Computed values

crystal & space group & case & theory & lowest ω_opt(Γ) (< 0 if imaginary) [cm⁻¹] \\
\hline
zinc-blende aluminum phosphide & F-43m & under biaxial strain of -1% in the (110) plane & PBEsol & 440.2 \\